DFT-r2SCAN predicts that L12 CrPt3 [Pm-3m] (remark: the magnetic order is undecided) has a magnetization M of 0.00 μB per atom. In the lab, CrPt3 (Pm-3m) shows a saturation moment per atom of 0.545 μB (Cu3Au type, 0 K, ordered state).

r²SCAN+rVV10 gives P₄S₃I₂ [P1̄] a magnetization M of 0.00 μB per atom.

DFT-r2SCAN predicts that AgZn2AlSe4 [I-42m] has a formation energy from the elements of -0.79 eV per atom.

r²SCAN+rVV10 gives a (011)-oriented surface of LiVO₃ [P2₁/c] a surface energy σ of 0.53 J/m^2.

DFT-HSE06 predicts that Ag₂CdSnTe₄ [I4̄] has a formation energy from the elements of -0.33 eV per atom.

r²SCAN+rVV10 gives Sc2MoO6 [P321] a crystallographic density Dx of 4.51 g/cm^3, an energy relative to competing phases of 8 meV per atom and a cohesive energy of the solid of 6.63 eV per atom.

r²SCAN+D4 gives NbSe₅ [Cmcm] an area-normalized exfoliation energy of 14.4 meV/Å² and an exfoliation energy excluding the vdW contribution of 3.83 meV/Å².

r²SCAN+U, scaled to measurement gives MgAl₂SiN₄ [Pmn2₁] a photoluminescence (PL) emission energy of divalent manganese from r2SCAN with a Hubbard U correction of 2.08 eV.